Calculated properties

NaCdBS3 [Cc], wavelength: 1550 by crystal optics for second-harmonic generation (r2SCAN's bands, shifted to HSE06's gap) => walk-off angle along the optimal phase-matching direction at 1550 nm 6.2 °, optical birefringence at 1550 nm 0.272, min. phase-matched λ2ω 342 nm